Computed values

Mg₂ZrTiO₆ in P4/mmm, no. 123
functional: GGA-PBEsol
electron band mass: 0.28 m_0

CH₃F in P2₁/c, no. 14
functional: HISS+SOC
computed smallest valence-to-conduction band gap at the same k-point: 10.03 eV

Ba₂TiSnO₆ in P4/mmm, no. 123
functional: rigid-ion Morse (force field)
elastic stiffness constant C44: 111.9 GPa
Poisson's ratio (Hill): 0.257
polycrystalline longitudinal sound velocity: 6.493 km s⁻¹
polycrystalline transverse sound velocity: 3.714 km s⁻¹
elastic-constant Debye temperature T_D: 516.7 K

ScAl₃S₄F₄ in P3m1, no. 156, same cell size and shape as Al₃GaS₄F₄
functional: r2SCAN+D3(BJ)
elastic stiffness constant C33: 35.38 GPa
elastic stiffness constant C44: 8.65 GPa
Poisson's ratio (Hill): 0.350

TaNbCo₂Ag₄ in P4̄m2, no. 115
functional: PET-OMat-S (machine-learned potential)
formation enthalpy: 0.4 eV/atom

Lu3IrO6 in R-3
functional: GGA-PBEsol
volume: 13 Å3/atom

LaCoH₅ in Immm, no. 71, at a pressure of 8 GPa
functional: MS2
electronic density of states near the Fermi level (within about 0.2 eV): 0.109 states/eV per atom

α′-Ag₃In, +2.4% [110] uniaxial strain, lateral dimensions fixed
functional: GGA-PBEsol
electronic density of states near the Fermi level (within about 0.2 eV): 0.294 states/eV per atom
mean magnitude of the group velocity on the Fermi surface: 12.34 10⁵ m/s
strain energy per atom: 4.268 meV per atom
uniaxial stress (tension positive): 3.174 GPa